Calculated properties

Compound & System & Method & Remark & Mean ICOHP before surface modification of the Si–Ge and Si–Si backbonds that stay unbroken (surface Si that binds 1 of the added Br atoms) [eV] & Modified-surface average ICOHP of uncleaved back bonds to germanium and silicon, for surface silicon bound to 1 of the introduced bromine atoms [eV] \\
\hline
initially bare Si0.5Ge0.5(100), with buckled dimers (p(2×2)), after adsorbing 9.8 Br per nm² & 1.23 nm² cell & r2SCAN+rVV10 & a rebuilt layer, which a real surface needn't reach; from a provisional projection; one random arrangement of the alloy & -5.29 & -5.37 \\